Calculated properties

crystal; space group; case; theory; result
(032)-oriented CuSnF6 surface; P-1; top layer 3 F, then CuSn; r2SCAN; computed energy gap at the surface 0.72 eV
CuPS3; P42/mnm; neutral S-site vacancy, Wyck. 4f, frac. coords [0.21, 0.21, 0], S-rich regime; r2SCAN; formation energy 1.29 eV